PW91 predicts that MgZnSe2 [R3m] has a CBM effective mass of 0.14 m0.
DFT-PBE gives ZrGeSiO₆ [P2, #3] a CBM effective mass of 0.79 m0.
PBEsol+D3(BJ) gives ordered Si₀.₅Ge₂.₅N₄ [Pm, #6] (shear strain of +0.75% between the [010] and [001] directions) a CBM effective mass of 0.27 m0.
DFT-PBEsol gives Ge₃N₄ [I4̄3d, #220] a CBM effective mass of 0.21 m0.
DFT-PBEsol gives Al₂In₂P₃As [Pm, #6] (lattice parameters set to In₂Al₂P₃Sb values) a CBM effective mass of 0.08 m0.
rev-vdW-DF2 predicts that Na₃BN₂ [P2₁/c, #14] ((100) plane strained biaxially by +1.6%) has a CBM effective mass of 0.45 m0.
DFT (LDA) predicts that Li2H2OS [Pm] has a CBM effective mass of 0.46 m0.
r2SCAN+D3(BJ) predicts that MgZnSn₂O₆ (magnesium zinc tin oxide) [R3, #146] ((0001) plane strained biaxially by -0.75%) has a CBM effective mass of 0.27 m0.
SCAN predicts that KBiHf₂O₆ (potassium bismuth hafnium oxide) [Pmm2, #25] (-1.5% uniaxial strain parallel to [010]) (remark: doubtful) has a CBM effective mass of 1.26 m0.
WC predicts that Pb₂ZrTiO₆ (lead zirconium titanium oxide) [I4mm, #107] (remark: doubtful) has a CBM effective mass of 0.79 m0.
GFN1-xTB (tight binding) gives 3C-SiC [F-43m] (+3% uniaxial strain along [110], other dimensions held) a CBM effective mass of 0.44 m0. Measurements on unstrained SiC (zincblende, F-43m) find an electron mass of 0.31 m_e.
DFT-PBE gives KNbO3 [Pm-3m] (-1.6% uniaxial strain along [111]) (remark: doubtful: the result may have an error that comes from the set-up or the analysis) a CBM effective mass of 0.40 m0.
DFT-PBE gives SnTiO2Se [Pmm2] a CBM effective mass of 0.26 m0.
DFT-r2SCAN predicts that cotunnite (PbCl2) [Pnma] (remark: doubtful: the result may have an error that comes from the set-up or the analysis) has a CBM effective mass of 0.77 m0.
DFT-r2SCAN predicts that Rb4CdAsP [R3m] has a CBM effective mass of 0.27 m0.
DFT-PBE predicts that LiNiO6Cl [P312] (+1% biaxial strain in the (11-20) plane) has a CBM effective mass of 2.72 m0.
DFT-PBE gives InSc2AlN4 [P-4m2] a CBM effective mass of 0.30 m0.
DFT-PBE predicts that In4Se3S [P3m1] has a CBM effective mass of 0.09 m0.
DFT-r2SCAN predicts that RbAsF₆ [R3̄, #148] has a CBM effective mass of 0.86 m0.
DFT-PBEsol gives a two-dimensional structure of BiSrO₂F a CBM effective mass of 0.20 m0.
DFT (LDA) predicts that a sheet of InTe (+0.5% biaxial strain in its plane) has a CBM effective mass of 0.13 m0.
DFT (LDA) gives ordered Sn₀.₂₅Ge₀.₇₅Se [Pm, #6] (shear strain of +1.12% between the [010] and [001] directions) a CBM effective mass of 0.17 m0.
PW91 predicts that InTeCl [P6₃mc, #186] has a CBM effective mass of 0.44 m0.
TASK gives CaHgSnSe3 [P-6] a CBM effective mass of 1.28 m0.
DFT-PBEsol gives ordered Sn₀.₅Si₀.₅O₂ [P6₃mc, #186] a CBM effective mass of 0.48 m0.
DFT-r2SCAN gives ordered Mg₀.₅Zn₀.₅O [P3m1, #156] ((101̄0) plane strained biaxially by -3%) a CBM effective mass of 0.34 m0.
DFT-PBEsol predicts that Al₃In₂P₃As₂ [R3m, #160] (ε_biax = +2.4% in the (0001) plane, all other strains zero) has a CBM effective mass of 0.09 m0.
PBE+D3 gives GaIn₅As₂P₄ [P1, #1] a CBM effective mass of 0.04 m0.
PBE+D3 predicts that ordered Ge₀.₇₅Si₀.₂₅O₂ [R3̄, #148] (-1.6% uniaxial strain parallel to [11̄00]) has a CBM effective mass of 0.20 m0.
DFT-PBEsol predicts that Y₃Sc₂InN₆ (yttrium scandium indium nitride) [P2/m, #10] (-0.75% uniaxial strain parallel to [100]) has a CBM effective mass of 0.24 m0.
r2SCAN+rVV10 gives Mo₂W₂Te₅SSe₂ [Cm, #8] (remark: doubtful) a CBM effective mass of 0.53 m0.
DFT-PBE gives Mg₄ZnCdO₆ (magnesium zinc cadmium oxide) [Pm, #6] (ε_biax = +1% in the (001) plane, all other strains zero) a CBM effective mass of 0.28 m0.